Task: estimate the r²SCAN result for Ba2ZnMoO6 (Fm-3m).
Answer: net moment 0.00 μB/atom

Task: estimate the PBE result for ScSi (Pm-3m).
Answer: net moment 0.00 μB/atom